| Formula | Symmetry | Method | Energy of formation [eV per atom] |
|---|---|---|---|
| monoclinic Au2O16RaS4 | C2/m | DFT (r2SCAN) | -1.36 |
| triclinic HO4ScSe | P-1 | DFT (r2SCAN) | -1.98 |